OH-terminated α-Al₂O₃(0001) with a bridging-OH coverage of 15.3 per nm², reaction O-AlMe(OiPr)* + H2O → O-Al(OH)(OiPr)* + CH4 (co-reactant's ligand exchange; following O-H* + AlMe2(OiPr) → O-AlMe(OiPr)* + CH4; the grafted Al is bonded to one O and one OH of the surface), 1.37 nm² surface cell by rev-vdW-DF2//r2SCAN+rVV10 (remark: r2SCAN+rVV10 missed its lab check on barriers) → activation barrier relative to the adsorbed state 0.78 eV, TS energy vs. separated reactants 0.01 eV, reverse barrier height with respect to the products in their adsorbed state 1.70 eV
first intermediate on the reaction path for Si–Sn cleavage by OH⁻(aq) in SiGeSn modeled as the Si(OH)₃-SnH₃ cluster, 3 further explicit waters, etchant at 1 mol/L, associative path; at this point: adduct by ωB97M-V/SMD//B3LYP-D4 → Wiberg index of the scissile Si–Sn bond to the leaving group 0.79, IAO-derived charge of the silicon center 1.53 e, IAO charge q(Sn) of the leaving atom 0.29 e
bare, unpassivated (10-10) AlN, C atom (bonded to 3 H and C) of intact adsorbed acetic acid, surface coverage 1.08 nm⁻² by r2SCAN ΔSCF on r2SCAN+rVV10 geometries (remark: its lab check passed, but had no case like this; at best metastable, as a reacted form is lower) → C 1s XPS binding energy referred to the vacuum level of the surface before adsorption and calibrated to a single measured peak 288.87 eV
amorphous phase of In-Ga-Zn-O with 2:1:2 cation stoichiometry, Zn atom (neighbours O at 1.93, 1.95 and 1.98 Å; H at 1.64 Å; nearest metal In at 2.82 Å; 1.64 Å from the defect) at interstitial H (charge -1; as H on metal; nearest metals Zn at 1.6 Å, In at 2.0 Å, Zn at 2.8 Å, Zn at 3.5 Å and Zn at 3.6 Å) by r²SCAN (remark: such values missed their lab check; a learned potential made the glass; usually not the lowest form at this charge) → nuclear quadrupole coupling constant C_Q of ⁶⁷Zn -18.3 MHz, ηQ 0.82